Q: What does transition-state theory on rev-vdW-DF2//r2SCAN+rVV10 give for the reaction O-H* + Hf(NEtMe)4 → O-Hf(NEtMe)3* + HNEtMe (Hf(NEtMe)4 = tetrakis(ethylmethylamido)hafnium) on dehydrated a-SiO₂ (1.4 free OH nm⁻², strained and exposed Si) (1.45 nm² supercell, gas pressure 10 Pa) (remark: this method missed its lab check on sticking probabilities; no saddle was found; one patch of a glass that a learned potential made; the path is probably at a poor site; the slab has a lower form; with estimated vibrations)?
A: The common logarithm of the net per-site reaction rate in s⁻¹ at 150 °C, competition from other reactions ignored is -2.4, the common logarithm of the net per-site reaction rate in s⁻¹ at 250 °C, competition from other reactions ignored is 0.7, the common logarithm of the net per-site reaction rate in s⁻¹ at 350 °C, competition from other reactions ignored is 2.8 and the common logarithm of the net per-site reaction rate in s⁻¹ at 450 °C, competition from other reactions ignored is 3.8.

Q: What does transition-state theory on optB88-vdW//r2SCAN+rVV10 give for the reaction [C2F3O2]* + MoCl5 → Cl* + [C2F3O2]MoCl4* at a full inhibitor layer of CF3COOH (bound by CF3COOH → C2O2F3* + ½ H2; 5.6 per nm²) on bare TiN(100) (1.78 nm² cell, gas at 10 Pa) (remark: not checked against measurements; from a constrained structure, not a true saddle; the final products' energy is unknown; with estimated vibrations)?
A: The common logarithm of the net per-site reaction rate in s⁻¹ at 250 °C, competition from other reactions ignored is -37.6, the common logarithm of the net per-site reaction rate in s⁻¹ at 400 °C, competition from other reactions ignored is -29.7 and the common logarithm of the net per-site reaction rate in s⁻¹ at 550 °C, competition from other reactions ignored is -24.7.

Task: estimate the transition-state theory on rev-vdW-DF2//r2SCAN+rVV10 result for the reaction [I]* + Hf(NMe2)4 → NMe2* + [I]Hf(NMe2)3 (Hf(NMe2)4 = tetrakis(dimethylamido)hafnium) at a full inhibitor layer of iodoethane (bound by EtI → C2H4* + I* + ½ H2; 2.7 per nm²) on clean (110) surface of tungsten (1.48 nm² supercell, gas pressure 10 Pa) (remark: not checked against measurements; an unconfirmed saddle; the separated products may be too high; with estimated vibrations).
Answer: common logarithm of the net per-site reaction rate in s⁻¹ at 150 °C, competition from other reactions ignored -18.5, common logarithm of the net per-site reaction rate in s⁻¹ at 250 °C, competition from other reactions ignored -16.2 and common logarithm of the net per-site reaction rate in s⁻¹ at 350 °C, competition from other reactions ignored -14.7

Task: estimate the transition-state theory on optB88-vdW//r2SCAN+rVV10 result for the reaction Si-H* + HfCl4 → Si-Cl* + HfHCl3 on β-Si3N4(0001) with 6.0 Si-H and 6.0 NH per nm² (1.50 nm² cell, gas at 10 Pa) (remark: r2SCAN+rVV10 missed its lab check on sticking probabilities).
Answer: common logarithm of the net per-site reaction rate in s⁻¹ at 150 °C, competition from other reactions ignored -12.9, common logarithm of the net per-site reaction rate in s⁻¹ at 250 °C, competition from other reactions ignored -10.7, common logarithm of the net per-site reaction rate in s⁻¹ at 350 °C, competition from other reactions ignored -9.1 and common logarithm of the net per-site reaction rate in s⁻¹ at 450 °C, competition from other reactions ignored -8.0

Q: What does transition-state theory on rev-vdW-DF2//r2SCAN+rVV10 give for the reaction C4H10O3P* + H2 → BuPO3H2 + H* at a full inhibitor layer of butylphosphonic acid (bound by BuPO3H2 + OH* → PC4H10O3* + H2O; 4.7 per nm²) on amorphous Ta₂O₅ with 4.7 OH/nm² (1.27 nm² supercell, gas pressure 10 Pa) (remark: r2SCAN+rVV10 missed its lab check on layers' densities and losses; one patch of a glass that a learned potential made; the loss may only thin the layer; the reference surface relaxed to a lower form; the slab has a lower form)?
A: The common logarithm of the net per-site reaction rate in s⁻¹ at 150 °C, competition from other reactions ignored is -18.6, the common logarithm of the net per-site reaction rate in s⁻¹ at 250 °C, competition from other reactions ignored is -13.0, the common logarithm of the net per-site reaction rate in s⁻¹ at 350 °C, competition from other reactions ignored is -9.1 and the common logarithm of the net per-site reaction rate in s⁻¹ at 450 °C, competition from other reactions ignored is -6.4.

Q: What does transition-state theory on rev-vdW-DF2//r2SCAN+rVV10 give for the reaction [C6H17N2Si]* + Hf(MeCp)2Me(OMe) → Me* + [C6H17N2Si]Hf(MeCp)2(OMe)* (Hf(MeCp)2Me(OMe) = methoxo(methyl)bis(methylcyclopentadienyl)hafnium) at a full inhibitor layer of bis(dimethylamino)dimethylsilane (bound by SiMe2(NMe2)2 → SiC6H17N2* + ½ H2; 1.9 per nm²) on clean (0001) surface of ruthenium (1.57 nm² supercell, gas pressure 10 Pa) (remark: not checked against measurements; an unconfirmed saddle; the product can fall back, so it assumes a further step that takes 1 s; with estimated vibrations)?
A: The common logarithm of the net per-site reaction rate in s⁻¹ at 150 °C, competition from other reactions ignored is -22.4, the common logarithm of the net per-site reaction rate in s⁻¹ at 250 °C, competition from other reactions ignored is -21.5 and the common logarithm of the net per-site reaction rate in s⁻¹ at 350 °C, competition from other reactions ignored is -20.9.

Q: What does transition-state theory on HSE06-D3(BJ)//r2SCAN+rVV10 give for the reaction O-[C3H9Si]* + Hf(MeCp)2Me(OMe) → O-Hf(MeCp)2(OMe)* + [C3H9Si]Me (Hf(MeCp)2Me(OMe) = methoxo(methyl)bis(methylcyclopentadienyl)hafnium) at a full inhibitor layer of (dimethylamino)trimethylsilane (bound by SiMe3(NMe2) + H* → SiC3H9* + C2H7N; 2.5 per nm²) on amorphous HfO₂ with 6.7 OH/nm² (1.19 nm² supercell, gas pressure 10 Pa) (remark: not checked against measurements; a higher saddle may lie on the way; a spectator ligand has slipped on or left its metal; an unconfirmed saddle; one patch of a glass that a learned potential made; with estimated vibrations)?
A: The common logarithm of the net per-site reaction rate in s⁻¹ at 150 °C, competition from other reactions ignored is -38.3, the common logarithm of the net per-site reaction rate in s⁻¹ at 250 °C, competition from other reactions ignored is -31.8 and the common logarithm of the net per-site reaction rate in s⁻¹ at 350 °C, competition from other reactions ignored is -27.3.

Task: estimate the transition-state theory on r2SCAN+rVV10 result for the reaction MoCl5 → MoCl4* + Cl* at a full inhibitor layer of butylphosphonic acid (bound by BuPO3H2 + OH* → PC4H10O3* + H2O; 5.4 per nm²), less one molecule per cell, on amorphous Al₂O₃ with 7.2 OH/nm² (1.11 nm² supercell, gas pressure 10 Pa) (remark: not checked against measurements; a surface atom is drawn up, over an unknown barrier; an unconfirmed saddle; one patch of a glass that a learned potential made; the product can fall back, so it assumes a further step that takes 1 s; the reference layer relaxed to a lower form; the slab has a lower form; with estimated vibrations).
Answer: common logarithm of the net per-site reaction rate in s⁻¹ at 250 °C, competition from other reactions ignored -8.9, common logarithm of the net per-site reaction rate in s⁻¹ at 400 °C, competition from other reactions ignored -7.6 and common logarithm of the net per-site reaction rate in s⁻¹ at 550 °C, competition from other reactions ignored -8.3